Simulation summary

At the PET-OMAD-S (machine-learned potential) level, Al2Ga2InSb5 (space group Cm) shows a formation energy of -0.11 eV/atom.